First-principles data

Sc$_3$Mg$_2$Ru (P4/mmm) by r2SCAN => permittivity at 633 nm (ε1) -3.0, permittivity at 633 nm (ε2) 16
CoSc6Te5 (C2/m) by r2SCAN+rVV10 => nearest neighbours (Co–Sc) 2.44 Å, nearest neighbours (Sc–Te) 2.94 Å